Q: What does N12 give for a neutral missing bromine atom (3-fold site) in SrClBr (Pm, No. 6) (24-atom supercell) (remark: doubtful: the moment doesn't fit the electron count, so bands are partly filled on this k-mesh)?
A: The M_tot per cell is 0.591 Bohr magnetons and the largest single-site spin moment (m_max) is 0.029 Bohr magnetons.